compound, symmetry, observed, theory, remark, enthalpy of formation [eV atom⁻¹]
Ba2Y2LiAg3, I4mm, -, WC, doubtful: it includes the strain energy of another functional's geometry, -0.17
defect stannite zinc selenogallate, -, -, HSE06, -, -0.77
Mo2IrRh, I4/mmm, -, r²SCAN+rVV10, -, -0.26
ReMoS4, Amm2, -, optB88-vdW, -, -0.81
Nb2Ru3Al, Cmmm, -, OFR2, -, -0.46
L12 Ag3Mg, -, -, rev-vdW-DF2, -, -0.17
Hf2SnPtSe8, P2/m, -, vdW-DF, -, -0.82
zirconium orthogermanate, I41md, -, r2SCAN, -, -2.65
Cs2Sn2Br5Cl, Pmc21, -, r2SCAN, -, -1.49
Cu3Sc3SeS5, P31m, -, rev-vdW-DF2, doubtful: it includes the strain energy of another functional's geometry, -1.15
Al4RhNi, I422, -, HSE06, -, -0.68
HgHf2Ti, P4/mmm, -, mBEEF, -, -0.11
Li2TlAsO4, I-42m, -, r²SCAN+D4, -, -1.71
HfTaCu, P4/mmm, -, PBEsol, -, 0.04
Mg2CuSn, P4/mmm, -, HSE06, doubtful: it relaxed to a cell whose proportions differ from the given one's by over 8%, -0.07
LuAlSi, I41md, -, HSE06, doubtful: it includes the strain energy of another functional's geometry, -0.54
Cu2Au, Immm, -, HSE06, doubtful: it includes the strain energy of another functional's geometry, -0.06
Ca8AgPd3, P422, -, PBEsol, -, -0.42
Ga4AlInAs2Sb4, C2, -, PET-OMAD-S (machine-learned potential), -, -0.16
dipalladium silicide, P-62m, formation enthalpy = -240 kJ/mol (298 K), HSE06, doubtful: it includes the strain energy of another functional's geometry, -0.87
Sr3Tl2As4, C2/m, -, PBEsol, -, -0.65
cotunnite-type magnesium dihydride, -, MgH2 (P42/mnm): formation enthalpy = -75.3 kJ/mol (298.15 K), HSE06, doubtful: it includes the strain energy of another functional's geometry, -0.14
BaAu2In, R-3m, -, PBEsol, -, -0.55
CuHg2GaTe3S, Cm, -, optPBE-vdW, -, -0.20